missing O atom with N added, near the boundary of amorphous HfO2 on amorphous In2O3, 0.0 Å into the a-HfO2 from interface 1 by HISS (remark: one site in one model; the defect moves or rebonds away from this site; includes a wider rearrangement of the stack; the same calculation in HSE06 missed its lab check) => defect level (+4/+3) above EV of a-In2O3 2.17 eV